First-principles data

V5CrFe2 (I4/mmm)
functional: DFT (r2SCAN)
average interband ε₂ between 800 and 2500 nm: 40

hexagonal Nb₂V₃Ga (P6₃/mmc)
functional: DFT (r2SCAN)
average interband ε₂ between 800 and 2500 nm: 53

Pd3RhSe8 (R-3m)
functional: r²SCAN+rVV10
average interband ε₂ between 800 and 2500 nm: 21

Ta2FeCo3 (R-3m)
functional: DFT (r2SCAN)
average interband ε₂ between 800 and 2500 nm: 56

Y5P4S (I4/m)
functional: DFT (r2SCAN)
average interband ε₂ between 800 and 2500 nm: 0.57

La3Rh3Zn (Cmcm)
functional: DFT (r2SCAN)
average interband ε₂ between 800 and 2500 nm: 38

tetragonal Cu₅SnP (P4/mmm)
functional: DFT (r2SCAN)
average interband ε₂ between 800 and 2500 nm: 26

UPS (P4/nmm)
functional: DFT (r2SCAN)
average interband ε₂ between 800 and 2500 nm: 20

monoclinic CoRhSe₄ (P2/m)
functional: r²SCAN+rVV10
average interband ε₂ between 800 and 2500 nm: 25

orthorhombic BaCuMgTe₃ (Cmcm)
functional: r²SCAN+rVV10
average interband ε₂ between 800 and 2500 nm: 9.0

monoclinic La₆SiSe₃S₂ (C2/m)
functional: r²SCAN+rVV10
average interband ε₂ between 800 and 2500 nm: 9.2

rhombohedral Sc₈P₃Te₃Se (R3̄m)
functional: DFT (r2SCAN)
average interband ε₂ between 800 and 2500 nm: 14

CaIrAl2 (Pnma)
functional: DFT (r2SCAN)
average interband ε₂ between 800 and 2500 nm: 28

YPd4Sn6 (I-42m)
functional: DFT (r2SCAN)
average interband ε₂ between 800 and 2500 nm: 37

orthorhombic ZrCuAu₂ (Pmmn)
functional: DFT (r2SCAN)
average interband ε₂ between 800 and 2500 nm: 27

NbNi2TeSe2 (P21/m)
functional: r²SCAN+rVV10
average interband ε₂ between 800 and 2500 nm: 13

hexagonal La₂PtAl₃ (P6₃/mmc)
functional: DFT (r2SCAN)
average interband ε₂ between 800 and 2500 nm: 37

orthorhombic HfZr₂As₃ (Immm)
functional: DFT (r2SCAN)
average interband ε₂ between 800 and 2500 nm: 18

tetragonal Ca₂AuZn₄Si₃ (P4̄m2)
functional: DFT (r2SCAN)
average interband ε₂ between 800 and 2500 nm: 17

hexagonal Y₆RuTe₂ (P6̄2m)
functional: r²SCAN+rVV10
average interband ε₂ between 800 and 2500 nm: 36

orthorhombic Mg₅BiSb₂ (Immm)
functional: r²SCAN+rVV10
average interband ε₂ between 800 and 2500 nm: 15

cubic Fr₂TlAuCl₆ (Fm3̄m)
functional: r²SCAN+rVV10
average interband ε₂ between 800 and 2500 nm: 8.1

orthorhombic Ba₂Pd₃P₃ (Immm)
functional: DFT (r2SCAN)
average interband ε₂ between 800 and 2500 nm: 17

rhombohedral Ba₃Pd₇B₂ (R3̄m)
functional: DFT (r2SCAN)
average interband ε₂ between 800 and 2500 nm: 28

hexagonal Nb₂Fe₃Ir (P6₃/mmc)
functional: DFT (r2SCAN)
average interband ε₂ between 800 and 2500 nm: 69

hexagonal Ni₃GaTe₂ (P6₃/mmc)
functional: r²SCAN+rVV10
average interband ε₂ between 800 and 2500 nm: 28

tetragonal ZrNi₂Si₂ (I4/mmm)
functional: DFT (r2SCAN)
average interband ε₂ between 800 and 2500 nm: 18

orthorhombic Ca₂LaSi₄ (Immm)
functional: DFT (r2SCAN)
average interband ε₂ between 800 and 2500 nm: 23

tetragonal Y₂Pt₃GaSn₄ (P4̄m2)
functional: DFT (r2SCAN)
average interband ε₂ between 800 and 2500 nm: 26

orthorhombic NbVMo (Imma)
functional: DFT (r2SCAN)
average interband ε₂ between 800 and 2500 nm: 40

orthorhombic Sc₅WRu₆ (Cmmm)
functional: DFT (r2SCAN)
average interband ε₂ between 800 and 2500 nm: 17

Sc2AsS (P63/mmc)
functional: DFT (r2SCAN)
average interband ε₂ between 800 and 2500 nm: 11